DFT results

DFT-LDA gives KLi2LuSb2 (P-3m1) an electron effective mass of 0.51 electron masses.

r2SCAN meta-GGA predicts that Al2Ga3NP4 (C2) (remark: doubtful) has an electron effective mass of 0.33 electron masses.

vdW-DF3-opt1 gives ordered CdS0.75Te0.25 (Cm) (remark: doubtful: the gap is so narrow that the bands may be inverted) an electron effective mass of 0.07 electron masses.

r2SCAN meta-GGA predicts that Pb2ZrSnO6 (R3) has an electron effective mass of 0.37 electron masses.

r2SCAN meta-GGA gives Al4Ga2AsP5 (P1) (remark: doubtful) an electron effective mass of 0.34 electron masses.

r²SCAN+D3(BJ) predicts that ordered Mg0.2Zn0.8Se0.8Te0.2 (Cm) has an electron effective mass of 0.14 electron masses.

rVV10 gives a 2D form of ordered W0.8Mo0.2S1.2Te0.8 (Cm) (1 ML) an electron effective mass of 0.79 electron masses.

GAM predicts that ordered CsHgBrI0.5Cl1.5 (Pm) has an electron effective mass of 0.50 electron masses.

GLLB-SC predicts that a 2D form of ordered HfS0.5Se1.5 (Pmn2_1) (1 ML) has an electron effective mass of 0.39 electron masses.

HSE06 hybrid DFT predicts that CsCuSe (Cmcm) has an electron effective mass of 0.39 electron masses.

DFT (PBEsol) predicts that BaInAlTe4 (P4/nbm) has an electron effective mass of 0.22 electron masses.

DFT (PBEsol) predicts that Zn6Se4TeS (C222) has an electron effective mass of 0.10 electron masses.

mBEEF predicts that In2AlGa5Sb2As6 (Fmm2) has an electron effective mass of 0.03 electron masses.

rVV10 gives Pb2GeBr6 (P-31m) an electron effective mass of 0.36 electron masses.

HISS predicts that a sheet of W2S3Te (C2/m) (1 layer) has an electron effective mass of 0.37 electron masses.

r2SCAN meta-GGA predicts that Ir2SbAsS2 (P21) has an electron effective mass of 0.50 electron masses.